Simulation summary

## gaseous RuH2(PF3)4, name: dihydridotetrakis(trifluorophosphine)ruthenium
binary-encounter-Bethe (BEB) theory on Hartree-Fock orbitals with an ωB97M-V threshold results
remark: not checked against measurements; Hartree-Fock's electronic state may differ from DFT's
σ_max (total electron-impact ionization): 24.3 Å²
electron ionization (EI) cross-section peak energy: 110 eV